Calculated properties

organosilicate glass (SiCOH) with CH3/Si = 2/3 (Si27C18O45H54 model), one CO molecule, at one cell's bottleneck, centred 1.38 Å from the nearest atom of the undisturbed glass, closest contact O to H 2.39 Å
functional: r2SCAN+rVV10
remark: not checked against measurements; the glass is a bond-switching model; one of the path's saddles is unconfirmed, so the barrier may be too low
ETS − E_gas for permeation (TS: highest point of the easiest path through the glass, gas: free-gas reference state): 0.20 eV
bottleneck energy of the easiest diffusion path through the glass, relative to the most stable site: 0.48 eV
change in the permeation barrier due to zero-point motion: 0.03 eV

organosilicate glass (SiCOH) with CH3/Si = 1/3 (Si30C10O55H30 model), one NH3 molecule, at one cell's bottleneck, centred 1.92 Å from the nearest atom of the undisturbed glass, closest contact N to H 2.20 Å
functional: PBE0-D3(BJ) on r2SCAN+rVV10 geometries
remark: not checked against measurements; the glass is a bond-switching model
ETS − E_gas for permeation (TS: highest point of the easiest path through the glass, gas: free-gas reference state): -0.08 eV
bottleneck energy of the easiest diffusion path through the glass, relative to the most stable site: 0.27 eV

amorphous phase of HfO2, one Kr atom, at one cell's bottleneck, centred 1.18 Å from the nearest atom of the undisturbed glass, closest contact Kr to O 2.43 Å
functional: r2SCAN+rVV10
remark: not checked against measurements; a learned potential made the glass; bonds of the glass change; the gas only turns or shifts at the saddle; the barrier is only a lower bound for its path; a lower path may be missing
ETS − E_gas for permeation (TS: highest point of the easiest path through the glass, gas: free-gas reference state): 7.33 eV
bottleneck energy of the easiest diffusion path through the glass, relative to the most stable site: 5.07 eV
change in the permeation barrier due to zero-point motion: 0.03 eV

amorphous phase of TiO2, one Ne atom
functional: r2SCAN on r2SCAN+rVV10 geometries
remark: not checked against measurements; a learned potential made the glass; in some cells the barrier is only a lower bound for its path, or the top is approximate, as no saddle converged
5-cell median of the bottleneck energy on the easiest permeation path through the glass, relative to the permeant in vacuum: 2.09 eV
5-cell median of the bottleneck energy on the easiest diffusion path through the glass, relative to the most stable site: 1.78 eV

a-SiBCN containing 8 at.% H (Si28B24N54C8H10 cell), one H2 molecule, at one cell's bottleneck, in a ring of 3 Si, 4 B, 1 C and 6 N atoms, centred 1.54 Å from the nearest atom of the undisturbed glass, closest contact H to H 1.79 Å
functional: r2SCAN on r2SCAN+rVV10 geometries
remark: not checked against measurements; the glass is a bond-switching model; for the intact gas, which may also react with the glass
ETS − E_gas for permeation (TS: highest point of the easiest path through the glass, gas: free-gas reference state): 0.70 eV
bottleneck energy of the easiest diffusion path through the glass, relative to the most stable site: 0.77 eV

amorphous SiO2 (low density), one CO molecule, at one cell's bottleneck, in a ring of 9 Si and 9 O atoms, centred 2.6 Å from the nearest atom of the undisturbed glass, closest contact C to O 2.75 Å
functional: r2SCAN on r2SCAN+rVV10 geometries
remark: not checked against measurements; the glass is a bond-switching model
ETS − E_gas for permeation (TS: highest point of the easiest path through the glass, gas: free-gas reference state): 0.11 eV
bottleneck energy of the easiest diffusion path through the glass, relative to the most stable site: 0.19 eV

carbon-bridged OSG (SiCOH) with bridging CH2:O = 1:3 (model Si32C16O48H32), one H2O molecule, at one cell's bottleneck, in a ring of 7 Si and 7 O atoms, centred 2.32 Å from the nearest atom of the undisturbed glass, closest contact H to O 1.78 Å
functional: r2SCAN+rVV10
remark: not checked against measurements; the glass is a bond-switching model
ETS − E_gas for permeation (TS: highest point of the easiest path through the glass, gas: free-gas reference state): -0.14 eV
bottleneck energy of the easiest diffusion path through the glass, relative to the most stable site: 0.46 eV
change in the permeation barrier due to zero-point motion: 0.11 eV

organosilica glass (SiCOH) with equimolar CH3 and Si (model composition Si22C22O33H66), one HF molecule, at one cell's bottleneck, centred 0.51 Å from the nearest atom of the undisturbed glass, closest contact H to O 1.57 Å
functional: PBE0-D3(BJ) on r2SCAN+rVV10 geometries
remark: not checked against measurements; the glass is a bond-switching model; a lower path may be missing
ETS − E_gas for permeation (TS: highest point of the easiest path through the glass, gas: free-gas reference state): -0.09 eV
bottleneck energy of the easiest diffusion path through the glass, relative to the most stable site: 0.42 eV

amorphous SiOCN with 11% H (modelled as Si40O40N18C10H14), one H2O molecule, at one cell's bottleneck, in a ring of 10 Si, 3 C, 2 N and 5 O atoms, centred 2.29 Å from the nearest atom of the undisturbed glass, closest contact H to O 1.59 Å
functional: PBE0-D3(BJ) on r2SCAN+rVV10 geometries
remark: not checked against measurements; the glass is a bond-switching model; for the intact gas, which may also react with the glass
ETS − E_gas for permeation (TS: highest point of the easiest path through the glass, gas: free-gas reference state): 0.17 eV
bottleneck energy of the easiest diffusion path through the glass, relative to the most stable site: 0.91 eV

amorphous phase of HfSiO4, one He atom, at one cell's bottleneck, in a ring of 4 Hf, 2 Si and 6 O atoms, centred 2 Å from the nearest atom of the undisturbed glass, closest contact He to O 2.29 Å
functional: r2SCAN+rVV10
remark: not checked against measurements; a learned potential made the glass
ETS − E_gas for permeation (TS: highest point of the easiest path through the glass, gas: free-gas reference state): 0.29 eV
bottleneck energy of the easiest diffusion path through the glass, relative to the most stable site: 0.34 eV
change in the permeation barrier due to zero-point motion: 0.05 eV

amorphous phase of Si4O5N2, one H2O molecule, at one cell's bottleneck, in a ring of 8 Si, 3 N and 5 O atoms, centred 2.07 Å from the nearest atom of the undisturbed glass, closest contact H to O 1.73 Å
functional: PBE0-D3(BJ) on r2SCAN+rVV10 geometries
remark: not checked against measurements; a learned potential made the glass; for the intact gas, which may also react with the glass; a lower path may be missing
ETS − E_gas for permeation (TS: highest point of the easiest path through the glass, gas: free-gas reference state): 1.01 eV
bottleneck energy of the easiest diffusion path through the glass, relative to the most stable site: 1.60 eV

BSG dielectric containing four boron atoms per 15 silicon atoms (represented by Si30B8O72), one H2 molecule, at one cell's bottleneck, in a ring of 7 Si, 3 B and 10 O atoms, centred 2.49 Å from the nearest atom of the undisturbed glass, closest contact H to O 2.40 Å
functional: rev-vdW-DF2 on r2SCAN+rVV10 geometries
remark: not checked against measurements; the glass is a bond-switching model; one of the path's saddles is unconfirmed, so the barrier may be too low
ETS − E_gas for permeation (TS: highest point of the easiest path through the glass, gas: free-gas reference state): 0.13 eV
bottleneck energy of the easiest diffusion path through the glass, relative to the most stable site: 0.27 eV

a-SiC:H with 42 at.% H (modeled as Si40C44H60), one CO2 molecule, at one cell's bottleneck, centred 1.55 Å from the nearest atom of the undisturbed glass, closest contact O to H 1.92 Å
functional: rev-vdW-DF2 on r2SCAN+rVV10 geometries
remark: not checked against measurements; the glass is a bond-switching model; for the intact gas, which may also react with the glass
ETS − E_gas for permeation (TS: highest point of the easiest path through the glass, gas: free-gas reference state): 2.33 eV
bottleneck energy of the easiest diffusion path through the glass, relative to the most stable site: 1.69 eV

hydrogenated amorphous silicon carbon nitride (SiCN:H) with 21 at.% H (model composition Si46N32C26H28), one H2O molecule, at one cell's bottleneck, in a ring of 11 Si, 5 C and 6 N atoms, centred 1.71 Å from the nearest atom of the undisturbed glass, closest contact H to H 1.60 Å
functional: r2SCAN on r2SCAN+rVV10 geometries
remark: not checked against measurements; the glass is a bond-switching model; for the intact gas, which may also react with the glass
ETS − E_gas for permeation (TS: highest point of the easiest path through the glass, gas: free-gas reference state): 0.16 eV
bottleneck energy of the easiest diffusion path through the glass, relative to the most stable site: 1.20 eV

a-SiOₓ (x = 1.5, Si44O66 model), one H2O molecule
functional: r2SCAN+rVV10
remark: not checked against measurements; the glass is a bond-switching model
5-cell median of the bottleneck energy on the easiest permeation path through the glass, relative to the permeant in vacuum: 0.22 eV
gas permeation activation barrier with zero-point vibrational energy (free gas to the highest point on the easiest path through the amorphous matrix, median for 5 cells): 0.34 eV
5-cell median of the bottleneck energy on the easiest diffusion path through the glass, relative to the most stable site: 0.89 eV
diffusion barrier height ΔE‡ + ΔZPE (highest point of the easiest path through the glass minus the lowest site, median of 5 cells): 0.91 eV

hydrogenated amorphous silicon, with 10% H (modelled as H12Si108), one N2 molecule, at one cell's bottleneck, in a ring of 11 Si atoms, centred 1.28 Å from the nearest atom of the undisturbed glass, closest contact N to H 2.22 Å
functional: r2SCAN on r2SCAN+rVV10 geometries
remark: not checked against measurements; a learned potential made the glass; for the intact gas, which may also react with the glass; the gas is partly an ion, which semilocal DFT favours
ETS − E_gas for permeation (TS: highest point of the easiest path through the glass, gas: free-gas reference state): 2.81 eV
bottleneck energy of the easiest diffusion path through the glass, relative to the most stable site: 2.10 eV

a-SiN:H with 20 at.% H (Si44N62H26 model), one NH3 molecule, at one cell's bottleneck, in a ring of 6 Si and 6 N atoms, centred 0.63 Å from the nearest atom of the undisturbed glass, closest contact H to N 1.76 Å
functional: r2SCAN+rVV10
remark: not checked against measurements; the glass is a bond-switching model; for the intact gas, which may also react with the glass
ETS − E_gas for permeation (TS: highest point of the easiest path through the glass, gas: free-gas reference state): 1.59 eV
bottleneck energy of the easiest diffusion path through the glass, relative to the most stable site: 2.41 eV
change in the permeation barrier due to zero-point motion: 0.17 eV

hydrogenated amorphous carbon (a-C:H, 36 at.% H, C96H54 cell), one N2 molecule, at one cell's bottleneck, in a ring of 17 C atoms, centred 1.58 Å from the nearest atom of the undisturbed glass, closest contact N to H 2.01 Å
functional: PBE0-D3(BJ) on r2SCAN+rVV10 geometries
remark: not checked against measurements; the glass is a bond-switching model; for the intact gas, which may also react with the glass
ETS − E_gas for permeation (TS: highest point of the easiest path through the glass, gas: free-gas reference state): 2.02 eV
bottleneck energy of the easiest diffusion path through the glass, relative to the most stable site: 2.08 eV

amorphous phase of TiSi2O6, one H2 molecule, at one cell's bottleneck, in a ring of 3 Ti, 4 Si and 7 O atoms, centred 2.05 Å from the nearest atom of the undisturbed glass, closest contact H to O 2.15 Å
functional: r2SCAN on r2SCAN+rVV10 geometries
remark: not checked against measurements; a learned potential made the glass
ETS − E_gas for permeation (TS: highest point of the easiest path through the glass, gas: free-gas reference state): 0.44 eV
bottleneck energy of the easiest diffusion path through the glass, relative to the most stable site: 0.50 eV

fluorosilicate glass (SiOF) with 7% F (modelled as Si36F8O68), one Xe atom, at one cell's bottleneck, in a ring of 7 Si and 7 O atoms, centred 2.47 Å from the nearest atom of the undisturbed glass, closest contact Xe to O 2.94 Å
functional: r2SCAN+rVV10
remark: not checked against measurements; the glass is a bond-switching model
ETS − E_gas for permeation (TS: highest point of the easiest path through the glass, gas: free-gas reference state): 1.28 eV
bottleneck energy of the easiest diffusion path through the glass, relative to the most stable site: 1.62 eV
change in the permeation barrier due to zero-point motion: 0.02 eV

hydrogenated amorphous silicon carbon nitride (SiCN:H) with 39 at.% H (model composition Si36N22C28H54), one H2O molecule, at one cell's bottleneck, centred 1.94 Å from the nearest atom of the undisturbed glass, closest contact H to H 1.90 Å
functional: r2SCAN on r2SCAN+rVV10 geometries
remark: not checked against measurements; the glass is a bond-switching model; for the intact gas, which may also react with the glass
ETS − E_gas for permeation (TS: highest point of the easiest path through the glass, gas: free-gas reference state): 0.17 eV
bottleneck energy of the easiest diffusion path through the glass, relative to the most stable site: 0.65 eV

amorphous silicon oxycarbide with 9% C and no H (modelled as Si42C10O64), one He atom, at one cell's bottleneck, in a ring of 7 Si and 7 O atoms, centred 2.3 Å from the nearest atom of the undisturbed glass, closest contact He to O 2.38 Å
functional: PBE0-D3(BJ) on r2SCAN+rVV10 geometries
remark: not checked against measurements; the glass is a bond-switching model
ETS − E_gas for permeation (TS: highest point of the easiest path through the glass, gas: free-gas reference state): 0.14 eV
bottleneck energy of the easiest diffusion path through the glass, relative to the most stable site: 0.18 eV

amorphous phase of Ga2O3, one He atom, at one cell's bottleneck, in a ring of 5 Ga and 5 O atoms, centred 1.7 Å from the nearest atom of the undisturbed glass, closest contact He to O 1.98 Å
functional: r2SCAN on r2SCAN+rVV10 geometries
remark: not checked against measurements; a learned potential made the glass
ETS − E_gas for permeation (TS: highest point of the easiest path through the glass, gas: free-gas reference state): 1.25 eV
bottleneck energy of the easiest diffusion path through the glass, relative to the most stable site: 0.99 eV

borophosphosilicate glass (Si28B6P4O75, B:P:Si = 3:2:14), one CO molecule
functional: r2SCAN+rVV10
remark: not checked against measurements; the glass is a bond-switching model; in some cells what the saddle joins is unconfirmed, or the top is approximate, as no saddle converged
5-cell median of the bottleneck energy on the easiest permeation path through the glass, relative to the permeant in vacuum: 0.69 eV
gas permeation activation barrier with zero-point vibrational energy (free gas to the highest point on the easiest path through the amorphous matrix, median for 5 cells): 0.74 eV
5-cell median of the bottleneck energy on the easiest diffusion path through the glass, relative to the most stable site: 0.94 eV
diffusion barrier height ΔE‡ + ΔZPE (highest point of the easiest path through the glass minus the lowest site, median of 5 cells): 0.96 eV

amorphous phase of ZrO2, one H2 molecule
functional: r2SCAN on r2SCAN+rVV10 geometries
remark: not checked against measurements; a learned potential made the glass; for the intact gas, which may also react with the glass; in some cells the gas reacts beyond the saddle, or a lower path may be missing
5-cell median of the bottleneck energy on the easiest permeation path through the glass, relative to the permeant in vacuum: 2.15 eV
5-cell median of the bottleneck energy on the easiest diffusion path through the glass, relative to the most stable site: 1.71 eV

a-SiOₓ (x = 1.75, Si40O70 model), one Ar atom
functional: rev-vdW-DF2 on r2SCAN+rVV10 geometries
remark: not checked against measurements; the glass is a bond-switching model
5-cell median of the bottleneck energy on the easiest permeation path through the glass, relative to the permeant in vacuum: 1.19 eV
5-cell median of the bottleneck energy on the easiest diffusion path through the glass, relative to the most stable site: 1.47 eV

amorphous SiO2 containing one OH for every six silicon atoms (simulated as Si36O75H6), one Ar atom, at one cell's bottleneck, in a ring of 11 Si and 11 O atoms, centred 1.51 Å from the nearest atom of the undisturbed glass, closest contact Ar to H 2.49 Å
functional: PBE0-D3(BJ) on r2SCAN+rVV10 geometries
remark: not checked against measurements; the glass is a bond-switching model
ETS − E_gas for permeation (TS: highest point of the easiest path through the glass, gas: free-gas reference state): 1.45 eV
bottleneck energy of the easiest diffusion path through the glass, relative to the most stable site: 1.63 eV

P-doped amorphous SiO2 (PSG) with eight Si atoms for every P atom (simulation cell Si32P4O74), one CO molecule, at one cell's bottleneck, in a ring of 9 Si, 1 P and 10 O atoms, centred 2.22 Å from the nearest atom of the undisturbed glass, closest contact C to O 2.46 Å
functional: r2SCAN on r2SCAN+rVV10 geometries
remark: not checked against measurements; the glass is a bond-switching model
ETS − E_gas for permeation (TS: highest point of the easiest path through the glass, gas: free-gas reference state): 1.19 eV
bottleneck energy of the easiest diffusion path through the glass, relative to the most stable site: 1.30 eV

amorphous Ta2O5, one H2 molecule, at one cell's bottleneck, in a ring of 5 Ta and 5 O atoms, centred 1.48 Å from the nearest atom of the undisturbed glass, closest contact H to O 2.12 Å
functional: r2SCAN on r2SCAN+rVV10 geometries
remark: not checked against measurements; a learned potential made the glass
ETS − E_gas for permeation (TS: highest point of the easiest path through the glass, gas: free-gas reference state): 1.14 eV
bottleneck energy of the easiest diffusion path through the glass, relative to the most stable site: 1.10 eV

amorphous phase of Si2N2O, one Ne atom, at one cell's bottleneck, in a ring of 6 Si, 5 N and 1 O atoms, centred 1.92 Å from the nearest atom of the undisturbed glass, closest contact Ne to O 2.19 Å
functional: r2SCAN on r2SCAN+rVV10 geometries
remark: not checked against measurements; a learned potential made the glass
ETS − E_gas for permeation (TS: highest point of the easiest path through the glass, gas: free-gas reference state): 1.49 eV
bottleneck energy of the easiest diffusion path through the glass, relative to the most stable site: 1.57 eV